DFT results

r²SCAN+rVV10 run on PtPbAsO6 in P312 finished: electronic density of states near the Fermi level (within about 0.4 eV) = 0.327 states/eV per atom
SevenNet-0 (machine-learned potential) run on Zn2SiO4 in I-42d finished: ΔE_f = -2.06 eV atom⁻¹ [lab value: Zn2SiO4 (willemite, R-3): formation enthalpy -1636.5 kJ/mol, or -2.4231 eV/atom (298 K)]
GGA-PBEsol run on InAu2Zr2 in P42/mnm finished: volume = 19.8 Å³ per atom
vdW-DF-cx run on TiRu6Al5 in I4/mmm, neutral Ru vacancy (next to 6 Al and 2 Ti), 24-atom cell (remark: doubtful) finished: electronic density of states near the Fermi level (within about 0.4 eV) = 0.647 states/eV per atom
DD-r²SCANH run on BeK2GeCl6 in R3 finished: calculated E_g = 6.76 eV
GGA-PBEsol run on X2 phase yttrium orthosilicate, Sr dopant on an Y site (6-fold site), 1 in 8 finished: net spin magnetisation per cell = 1 μ_B, maximum atom-resolved spin moment = 0.389 μ_B
PBEsol+DMFT run on MnNi3 in P63/mmc finished: maximum dynamically screened moment of a d shell in the paramagnetic state = 3.460 μ_B, instantaneous d-shell moment (maximum over sites) = 3.638 μ_B
r²SCAN run on alpha-VSr2O4, (100) surface, 9.4 Å film finished: electron work function = 2.62 eV
HSE run on InTi8 in I4/mmm, (100) surface, 4.4 Å film finished: calculated E_g = 0.00 eV
PET-OMAD-S (machine-learned potential) run on rock-salt InAs in Fm-3m, Si substituting for As, 1 in 16 finished: substitution energy E_sub = 1.05 eV
TASK run on HgMnCa4O6 in C2/m finished: maximum atom-resolved spin moment = 4.581 μ_B
PET-MAD-S 1.6 (machine-learned potential) run on Zr2MgN in R3m finished: lowest optical-branch frequency at the BZ center (negative for an imaginary mode) = 118.1 cm-1
BLYP run on HfSn2F8, Pb dopant on a Sn site in a sheet, 1 in 8 (remark: doubtful) finished: valence band maximum below the vacuum level = 6.13 eV
vdW-DF run on Ga2Ni3Ba in P-1, (100) surface, 8.2 Å film (remark: doubtful: it includes the strain energy of another functional's geometry) finished: surface energy per unit area = 1.11 J/m2
r²SCAN+SOC run on AlFe2Cr in P4/mmm, (110) surface, 3.9 Å film (remark: doubtful) finished: electron work function = 4.66 eV
HSE run on RbAuSeS2 in C2/c finished: shortest nearest-neighbor distance = 2.226 Å
GGA-PBEsol run on BiPd4Pt in C2/m (remark: without LO-TO splitting) finished: maximum zone-center phonon frequency (no LO-TO splitting) = 192 cm-1
rMS-RPBEl run on AlMoV4 in P4/mmm, Tl dopant on an Al site, 1 in 4 (remark: doubtful: it includes the strain energy of another functional's geometry) finished: substitution energy E_sub = 1.54 eV
r²SCAN+D3(BJ) run on ordered Hf0.25Zr0.75Se3 in Cm finished: volume = 23.9 Å³ per atom
BEEF-vdW run on Ga4Mg2Ca3 in C2/m, (010) surface, 9.0 Å film finished: calculated E_g = 0.00 eV
r²SCAN+SOC run on AuIrSr2C in P4/mmm, K dopant on a Sr site, 1 in 12 finished: electronic density of states near the Fermi level (within about 0.4 eV) = 0.313 states/eV per atom
GGA-PBEsol run on Cu3Ag2Pd6 in R-3m, Pt dopant on a Pd site (next to 6 Cu and 6 Pd), 16.7% Pt finished: electronic density of states near the Fermi level (within about 0.4 eV) = 0.758 states/eV per atom
r²SCAN run on CrNi6Sb in P4/mmm, Fe substituting for Ni (next to 2 Cr, 8 Ni and 2 Sb), 1 in 24 finished: electronic density of states near the Fermi level (within about 0.4 eV) = 0.891 states/eV per atom, degree of spin polarisation around E_F = 11.39 %, net spin magnetisation per cell = 24.08 μ_B, maximum atom-resolved spin moment = 3.095 μ_B
r²SCAN+rVV10 run on SrScCuTe3 in Cmcm finished: volume = 27.5 Å³ per atom